DFT results

CoGaO3 (cobalt gallium oxide) (space group R-3) was studied in r2SCAN+U, where its me* equals 2.00 m₀.